First-principles data

formula	space group	case	method	result
orthorhombic RhPt3Ga	Cmcm	-	DFT-r2SCAN	reflectance at a wavelength of 450 nm 61 %; reflectance at a wavelength of 550 nm 66 %; reflectance at a wavelength of 633 nm 67 %; reflectance at a wavelength of 650 nm 67 %
monoclinic CoTcCl6	C2/m	-	DFT-HSE06	theoretical smallest direct gap 2.97 eV
monoclinic HoAuO3	P2_1/m	-	DFT-r2SCAN	hole mass 3° off [101] 1.1 m₀; hole mass along the b-axis 1.1 m₀; hole effective mass at 28° from the a axis 7.2 m₀
monoclinic La6RhAu2	P2_1/c	-	DFT-r2SCAN	N(E_F) including spin-orbit coupling 0.99 per eV per atom
triclinic C9H11CdClN6O	P-1	-	r2SCAN+rVV10	stiffness coefficient c24 -1.5 GPa; stiffness coefficient c25 -0.3 GPa; stiffness coefficient c26 -1.8 GPa; stiffness coefficient c34 2.8 GPa; stiffness coefficient c35 -0.2 GPa; stiffness coefficient c36 -2.3 GPa
orthorhombic Sr3Pd4In4	Immm	-	DFT-r2SCAN	ρλ along the worst axis 30.7 ×10⁻¹⁶ Ω m²
monoclinic Y6SnAs2Te3	C2/m	-	r2SCAN+rVV10	stiffness coefficient c11 156 GPa; stiffness coefficient c12 22.2 GPa; stiffness coefficient c13 28.0 GPa; stiffness coefficient c22 125 GPa; stiffness coefficient c23 61.7 GPa; stiffness coefficient c33 117 GPa
monoclinic C17H8Br2O3	C2/c	-	r2SCAN+rVV10	CBM effective mass 6.80 m₀
monoclinic CsLa(SeO3)2	C2/c	-	r2SCAN shifted to the HSE06 gap	long-wavelength refractive index 1.80; high-frequency dielectric constant 3.24; refractive index at 589 nm 1.83; long-wavelength birefringence 0.102; 589 nm birefringence 0.110; ν_d 39
tetragonal Y2ScCu2	P4/mbm	-	DFT-r2SCAN	ρλ along the worst axis 25.0 ×10⁻¹⁶ Ω m²; spin polarisation of the current -1 %
tetragonal Am2GeMoO8	I-4	-	DFT-r2SCAN	magnitude of the spin contribution to the americium magnetic moment in the presence of SOC 5.28 μ_B; total spin magnetization with SOC 11.68 μB per formula unit
Na2IrTeO6	R3	193Ir Mössbauer spectrum	DFT-r2SCAN	Ir Mössbauer isomer shift with respect to iridium metal -0.98 mm/s
triclinic C12H11ClN4O4	P-1	-	r2SCAN+rVV10	CBM effective mass 5.00 m₀
orthorhombic LuIrSi	Pnma	-	DFT-r2SCAN	interband ε_2 at 0.5 eV 14; interband ε_2 at 0.75 eV 23; interband ε_2 at 1 eV 23; interband ε_2 at 1.25 eV 20; interband ε_2 at 1.5 eV 17; interband ε_2 at 2 eV 13
triclinic C3H10CuO8	P-1	-	r2SCAN+rVV10	stiffness coefficient c45 0.0 GPa; stiffness coefficient c46 1.0 GPa; stiffness coefficient c56 -1.3 GPa
tetragonal Fe3RhAl4	P4/mmm	-	DFT-r2SCAN	mean atoms-in-molecules (AIM) basin volume for Fe 17.6 Å^3; mean atoms-in-molecules (AIM) basin volume for Rh 21.6 Å^3; mean atoms-in-molecules (AIM) basin volume for Al 6.8 Å^3
orthorhombic Cr6NiIr5	Immm	-	DFT-r2SCAN	magnitude of the spin contribution to the chromium magnetic moment in the presence of SOC 2.58 μ_B
monoclinic CuZnGe2O6	C2/c	-	r2SCAN+U	largest sphere-integrated spin magnetisation 0.74 μ_B
YTiIr2Ga	I-4m2	-	DFT-r2SCAN	number of 4d electrons per yttrium atom in filled states 1.9; centroid of the occupied Y 4d PDOS (E_F = 0) -2.87 eV; number of 3d electrons per titanium atom in filled states 2.8; centroid of the occupied Ti 3d PDOS (E_F = 0) -2.39 eV; number of 5d electrons per iridium atom in filled states 8.0; centroid of the occupied Ir 5d PDOS (E_F = 0) -3.07 eV
triclinic C16H23NO8	P1	-	r2SCAN+rVV10	stiffness coefficient c11 18.6 GPa; stiffness coefficient c12 9.1 GPa; stiffness coefficient c13 8.3 GPa; stiffness coefficient c22 24.1 GPa; stiffness coefficient c23 6.9 GPa; stiffness coefficient c33 22.9 GPa
Cu2HgSnTe2S2	C2	-	r2SCAN+rVV10	G-modulus 21.7 GPa; elastic modulus 58.3 GPa; Poisson's coefficient ν 0.34; density ρ 6.33 g/cm3; modulus of hydrostatic compression 61.3 GPa; universal elastic anisotropy index 0.85
orthorhombic CaPd2Al10	Cmcm	-	DFT-r2SCAN	mean atoms-in-molecules (AIM) basin volume for Ca 13.6 Å^3; mean atoms-in-molecules (AIM) basin volume for Pd 29.2 Å^3; mean atoms-in-molecules (AIM) basin volume for Al 14.5 Å^3
La2Ni3PdSb4	P-4m2	-	DFT-r2SCAN	ρλ along the worst axis 39.2 ×10⁻¹⁶ Ω m²
rhombohedral KLiB2Br8	R-3	-	r2SCAN+rVV10	mean atoms-in-molecules (AIM) basin volume for K 22.7 Å^3; mean atoms-in-molecules (AIM) basin volume for Li 4.1 Å^3; mean atoms-in-molecules (AIM) basin volume for B 4.5 Å^3; mean atoms-in-molecules (AIM) basin volume for Br 34.5 Å^3